Simulation summary

Crystal, System, Method, Remark, Result
AlMe2Cl adsorbed on α-cristobalite SiO2(101) with 4.9 single silanols per nm², "coverage 0.61 per nm², intact", RPBE-D3//r2SCAN+rVV10, the same calculation in r2SCAN+rVV10 missed its lab check, "adsorption energy relative to half a free dimethylaluminum chloride molecule, [AlMe2Cl]2 -0.55 eV"
AlCl3 on a Ge(100)-(2×1) slab whose dimer atoms each carry one Cl, "intact molecule, surface coverage 0.78 nm^-2", HSE06-D3//r2SCAN+rVV10, not checked against measurements, energy of adsorption from half an isolated Al2Cl6 molecule -0.27 eV
AlMe3 adsorbed on bare amorphous HfO2, "intact molecule, surface coverage 0.84 nm^-2", HSE06-D3//r2SCAN+rVV10, "not checked against measurements; one small patch, and a learned potential made the glass", binding energy relative to ½ Al2Me6(g) (negative = more stable than the free dimer) -2.06 eV
atomic F on the Al/Ni-terminated NiAl(110) surface, "1.4 F atoms/nm², most stable site", BEEF-vdW on rescaled rev-vdW-DF2 geometries, "the same calculation in rev-vdW-DF2 missed its lab check on pure metals; has an imaginary mode, so a lower structure may lie near", "adsorption energy (F taken from gaseous HF minus ½ H2, negative if exothermic) -1.09 eV"
AlMe3 adsorbed on a free monolayer of WS2, "intact molecule, surface coverage 0.72 nm^-2", HSE06-D3//r2SCAN+rVV10, not checked against measurements, binding energy relative to ½ Al2Me6(g) (negative = more stable than the free dimer) -0.28 eV
AlCl3/anatase TiO2(101) adsorption system with a bare substrate, "intact molecule, surface coverage 0.86 nm^-2", rev-vdW-DF2//r2SCAN+rVV10, not checked against measurements, energy of adsorption from half an isolated Al2Cl6 molecule -1.73 eV
one NH3 molecule on free-standing graphene with a six-atom hole (one ring), -, RPBE-D3(0) on r2SCAN+rVV10 geometries, r2SCAN+rVV10 missed its lab check on the few such cases measured; the molecule can also react with the sheet, energy of the physisorbed state relative to the separated adsorbate and surface -0.185 eV
AlMe3 adsorbed on bare Pt(111), "coverage 0.94 per nm², intact", rev-vdW-DF2, "the same calculation in r2SCAN+rVV10 missed its lab check; at best metastable, as a reacted form is lower in r2SCAN+rVV10", binding energy relative to ½ Al2Me6(g) (negative = more stable than the free dimer) -0.05 eV
"AlMe2Cl adsorbed on zinc-blende ZnS(110), with one H2S for each top Zn, a third of them split into SH and H", "coverage 0.82 per nm², intact", ωB97M-V//r2SCAN+rVV10, not checked against measurements, "adsorption energy relative to half a free dimethylaluminum chloride molecule, [AlMe2Cl]2 -0.66 eV"
Si_ad on the (10-10) face of Ru, "Si at its most stable site, 1.4 atoms/nm²", rev-vdW-DF2, this method missed its lab check on pure metals, "adsorption energy (Si taken from solid Si, negative if exothermic) -1.52 eV"
"AlMe2Cl adsorbed on fluorinated bixbyite In2O3(111), with 10.1 F per nm²", "coverage 0.56 per nm², intact", RPBE-D3//r2SCAN+rVV10, not checked against measurements; one of several forms of this termination; a bond of the surface opens, "adsorption energy relative to half a free dimethylaluminum chloride molecule, [AlMe2Cl]2 -1.33 eV"
AlMe3 adsorbed on bare 4H-SiC(11-20), "coverage 0.93 per nm², intact", r2SCAN+rVV10, this method missed its lab check, binding energy relative to ½ Al2Me6(g) (negative = more stable than the free dimer) -2.75 eV
atomic F on the Cu(111) surface, "2.0 F atoms/nm², most stable site", rev-vdW-DF2, this method missed its lab check on pure metals, "adsorption energy (F taken from gaseous HF minus ½ H2, negative if exothermic) -0.29 eV"
O(ads) on the Si-terminated (10-12) face of NbSi2, "O at its most stable site, 1.0 atoms/nm²", RPBE on rescaled rev-vdW-DF2 geometries, the same calculation in rev-vdW-DF2 missed its lab check on pure metals, formation energy of adsorbed O from H2O(g) with H2(g) as by-product (negative means exothermic) -1.08 eV
"He/V_C-graphene (one He atom, single vacancy, free-standing sheet)", -, RPBE-D3(0) on r2SCAN+rVV10 geometries, r2SCAN+rVV10 missed its lab check on the few such cases measured, energy of the physisorbed state relative to the separated adsorbate and surface -0.023 eV
AlMe3 adsorbed on β-Si3N4(0001) with 6.0 Si-H and 6.0 NH per nm², "intact molecule, surface coverage 0.67 nm^-2", RPBE-D3//r2SCAN+rVV10, not checked against measurements, binding energy relative to ½ Al2Me6(g) (negative = more stable than the free dimer) -0.49 eV
BH3 on fluorinated alpha-Al2O3(0001) with 15.3 bridge-bonded F per nm², "intact molecule, surface coverage 0.73 nm^-2", HSE06-D3//r2SCAN+rVV10, not checked against measurements, energy of adsorption from half an isolated B2H6 molecule 0.88 eV
"AlMe2Cl adsorbed on TiN(111), with a full layer of F in the places of the next N", "intact molecule, surface coverage 1.08 nm^-2", vdW-DF2, not checked against measurements; an idealized termination, "adsorption energy relative to half a free dimethylaluminum chloride molecule, [AlMe2Cl]2 0.03 eV"
clean (10-10) surface of AlN, "reaction AlCH3(g) → AlCH3* (adsorption of a growth species), 1.23 nm² surface cell", rev-vdW-DF2//r2SCAN+rVV10, not checked against measurements, E_ad (< 0 for a bound adsorbate) -2.75 eV
pristine InP(110), "reaction P2(g) → P2* (adsorption of a growth species), 1.47 nm² supercell", HSE06-D3(BJ)//r2SCAN+rVV10, not checked against measurements, adsorption energy (negative if bound) -1.33 eV
single krypton atom on a pristine suspended graphene membrane, -, r2SCAN+rVV10, r2SCAN+rVV10 missed its lab check on the few such cases measured, energy of the physisorbed state relative to the separated adsorbate and surface -0.123 eV
one H2 molecule on free-standing monolayer h-BN with a ten-atom hole (two fused rings) whose 8 rim atoms each carry one H, "the relaxed defect's two sides differ, and one is called the upper", HSE06-D3(BJ) on r2SCAN+rVV10 geometries, r2SCAN+rVV10 missed its lab check on the few such cases measured, "adsorption energy (in its physisorption well on the upper side, negative if bound) -0.063 eV"
H-passivated GaN(0001) (2×2) surface with N adatoms, "reaction GaCH3(g) → GaCH3* (adsorption of a growth species), 1.05 nm² surface cell", rev-vdW-DF2//r2SCAN+rVV10, not checked against measurements; a bond of the slab itself opens, E_ad (< 0 for a bound adsorbate) -2.09 eV
AlCl3 adsorbed on bare Al(111), "coverage 0.91 per nm², intact", vdW-DF2, the same calculation in r2SCAN+rVV10 missed its lab check, energy of adsorption from half an isolated Al2Cl6 molecule -0.49 eV
AlMe2Cl adsorbed on bare β-Ga2O3(010), "intact molecule, surface coverage 0.73 nm^-2", rev-vdW-DF2//r2SCAN+rVV10, "not checked against measurements; the surface is metastable, as it has a lower form; at best metastable, as a reacted form is lower in r2SCAN+rVV10", "adsorption energy relative to half a free dimethylaluminum chloride molecule, [AlMe2Cl]2 -1.98 eV"
"AlMe3 adsorbed on a free monolayer of MoS2, with one top S in 16 missing", "intact molecule, surface coverage 0.72 nm^-2", ωB97M-V//r2SCAN+rVV10, not checked against measurements, binding energy relative to ½ Al2Me6(g) (negative = more stable than the free dimer) -0.23 eV
atomic H on the stepped Ir(211) surface, "H at its most stable site, 1.4 atoms/nm²", rev-vdW-DF2, this method missed its lab check on pure metals, E_ads(H) vs. ½ H2(g) (exothermic if < 0) -0.76 eV
one Ar atom on free-standing monolayer h-BN with a four-atom hole (one N and its three neighbours) whose 6 rim atoms are replaced by O, -, RPBE-D3(0) on r2SCAN+rVV10 geometries, r2SCAN+rVV10 missed its lab check on the few such cases measured, energy of the physisorbed state relative to the separated adsorbate and surface -0.090 eV
AlCl3 on the bare ZrN(100) surface, "intact molecule, surface coverage 0.73 nm^-2", rev-vdW-DF2, the same calculation in r2SCAN+rVV10 missed its lab check, energy of adsorption from half an isolated Al2Cl6 molecule -2.60 eV
atomic N on the Rh(111) surface, "1.8 N atoms/nm², most stable site", r2SCAN+rVV10 on rescaled rev-vdW-DF2 geometries, the same calculation in rev-vdW-DF2 missed its lab check on pure metals; the slab may have a lower magnetic state, energy change on dissociating gaseous NH3 into one N adatom and 3/2 H2(g) (negative if energy is released) 0.42 eV
"AlMe2Cl adsorbed on Si(100)-(2×1), with one H on each dimer atom", "coverage 0.85 per nm², intact", rev-vdW-DF2//r2SCAN+rVV10, not checked against measurements, "adsorption energy relative to half a free dimethylaluminum chloride molecule, [AlMe2Cl]2 0.09 eV"
S/Al3Sc(111) (Al–Sc-terminated surface), "S at its most stable site, 1.1 atoms/nm²", BEEF-vdW on rescaled rev-vdW-DF2 geometries, the same calculation in rev-vdW-DF2 missed its lab check on pure metals, formation energy of adsorbed S from H2S(g) with H2(g) as by-product (negative means exothermic) -2.13 eV